Formula	Symmetry	Functional	Formation energy [eV per atom]
cubic PdGe	P213, no. 198	HSE	-0.44